Calculations on the gas-phase dissociative ionization e⁻ + BMe(OH)2 → B(OH)2 + CH3⁺ + 2 e⁻ with PBE0-D3(BJ)//ωB97X-D3(BJ) (remark: not checked against measurements) yield a thermodynamic energy threshold E_thr at 0 K of 14.36 eV.
Calculations on the gas-phase dissociative ionization e⁻ + IrI(CO) → IrI + CO⁺ + 2 e⁻ with B2GP-PLYP-D3(BJ)//ωB97X-D3(BJ) (remark: not checked against measurements; a ground state's spin is unsure) yield a thermodynamic energy threshold E_thr at 0 K of 16.56 eV.
With r2SCAN-D4//ωB97X-D3(BJ), we obtain for gas-phase dissociative attachment (e + Rh(PF3)2 → PF3⁻ + Rh(PF3)) (remark: not checked against measurements) a thermodynamic energy threshold E_thr at 0 K of 1.98 eV.
Calculations on the gas-phase EI fragmentation pathway ZrBr4 + e⁻ → ZrBr3 + Br⁺ + 2e⁻ with CCSD(T)//ωB97X-D3(BJ) (remark: not checked against measurements) yield a thermodynamic energy threshold E_thr at 0 K of 15.86 eV.